Compound  Symmetry  Case  Functional  Volume [Å³/atom]
trigonal LiHF2  P3221  -  HSE06  11.5
Ca3Fe7O13  Cm  -  r²SCAN+U  15.5
ThPd3  Pm-3m  -  PBE  18.8
PdCuBe2  P4/mmm  no spin  r2SCAN  10.4
orthorhombic Fr2NiCl4  Cmcm  -  r²SCAN+U  33.2
orthorhombic MnBrCl  Pmn21  -  r²SCAN+U  24.9
defect chalcopyrite CdAl2Te4  I-4  -  HSE06  33.0
hexagonal Sc3Rh2Sn3  P63/mcm  non-spin-polarized  r2SCAN  19.7